Simulation summary

r2SCAN meta-GGA run on Pb4STe3 [C2/m] finished: shortest distance from Pb to its first shell of neighbours = 3.053 Å, longest distance from Pb to its first shell of neighbours = 3.268 Å
DFT-LDA run on K2CaZrS4 [P2/m] finished: lowest optical phonon at the zone centre (negative if imaginary) = 85.89 cm⁻¹
HSE06 hybrid DFT run on Mg2AgInS4 [Cm] finished: calculated smallest direct gap = 1.761 eV
HSE03+SOC run on VCuAl [I4mm], constrained to the TaCuAl lattice finished: density of states within about 0.2 eV of the Fermi level = 0.464 states/eV per atom, mean Fermi velocity = 3.961 10⁵ m/s
DFT (PBEsol) run on Zr5Ni3 [P4/mmm], constrained to the Ti5Ni3 lattice finished: mean distance to the nearest neighbour = 2.548 Å, mean distance from the Zr site to its first shell of neighbours = 2.787 Å
HSE06+BSE run on CaGaTaO5 [C2/c] finished: binding energy of the lowest direct exciton = 0.656 eV, refractive index at 589 nm with excitons = 2.088
r2SCAN meta-GGA run on CoAl2 [P-62m] finished: calculated band gap = 0.0 eV
DFT-LDA run on BaPd2Al3 [P6/mmm] finished: volume = 19 Å³ per atom
DFT (PBEsol) run on GdCo2Si2 [I4/mmm] finished: density of states within about 0.4 eV of the Fermi level = 0.616 states/eV per atom, highest zone-centre vibration of the computed cell = 402.7 cm⁻¹, largest spin moment on one atom = 7.029 μB
DFT-LDA run on Sn3HgS4 [Cmmm] (remark: without LO-TO splitting) finished: top optical phonon = 230 cm⁻¹
PET-OMat-S (machine-learned potential) run on NaCdSb [P4/nmm] finished: volume = 28 Å³ per atom
HSE06 hybrid DFT run on Nb6Cu3Ag [Amm2] finished: volume = 16 Å³ per atom
r2SCAN meta-GGA run on K5AuI3Br [Cm] finished: mean electronic relative permittivity = 2.864, long-wavelength refractive index (mean over directions) = 1.692
PET-MAD-S 1.6 (machine-learned potential) run on MgZnIn4O8 [R3m] finished: elastic constant C44 = 52.53 GPa, Poisson's ratio (Hill average) = 0.330, longitudinal speed of sound in a polycrystal = 6.074 km/s, transverse speed of sound in a polycrystal = 3.057 km/s, elastic Debye temperature = 438.6 K
HSE12s run on ZrRu2Zn [P4/mmm] finished: lowest optical phonon at the zone centre (negative if imaginary) = 103.2 cm⁻¹
AM05 run on TaNb2C3 [P-6m2], constrained to the TaMo2C3 lattice finished: density of states within about 0.4 eV of the Fermi level = 0.687 states/eV per atom
DFT (PBEsol) run on Ta3GaC [Cmcm] finished: volume = 14 Å³ per atom
DFT (PBEsol) run on YGaCO [R-3m], under uniaxial strain of -4.5% in the [1-100] direction finished: energy relative to the unstrained cell = 24.18 meV/atom, uniaxial stress, positive in tension = -12.83 GPa
DFT (PBEsol) run on BeZn4S3Te2 [R3m], ε_biax = +2% in the (10-10) plane, all other strains zero (remark: without LO-TO splitting) finished: top optical phonon = 483 cm⁻¹
LDA+U run on SrLaIr4Ge4 [Cmmm] finished: density of states within about 0.2 eV of the Fermi level = 0.358 states/eV per atom
r2SCAN meta-GGA run on WC-type ZrSe finished: density of states within about 0.2 eV of the Fermi level = 0.089 states/eV per atom, shear modulus (Hill average) = 78.30 GPa, Young's modulus (Hill average) = 194.6 GPa, elastic constant C11 = 187.6 GPa, elastic constant C12 = 79.12 GPa, elastic constant C13 = 91.06 GPa
r²SCAN+SOC run on InGa2Si [Pmmm] (remark: doubtful: it includes the strain energy of another functional's geometry) finished: energy of formation = 0.2 eV per atom
AM05 run on SnSi4Ge2C [Pm], +2% (001) biaxial strain finished: density of states within about 0.2 eV of the Fermi level = 0.122 states/eV per atom
HSE06 hybrid DFT run on Sc2PBi [P63/mmc], pressure: 1 GPa finished: volume = 22 Å³ per atom